Computed values

| crystal | system | method | remark | minimum Co–Si bond length [Å] | longest Co–Si bond [Å] | Co(surface)-S(adsorbate) bond distance [Å] |
|---|---|---|---|---|---|---|
| CoSi2(111) (bare, Si-Co-Si termination) | surface Co atom (bonded to 7 Si, and to S of the adsorbate; 0.7 Å below the adsorbate-free surface's top heavy atom) beside reacted COS (split into CO (on Co) and S (on Co and Si)), coverage 0.91 per nm² | r2SCAN+rVV10 | other products may be lower | 2.26 | 2.38 | 2.27 |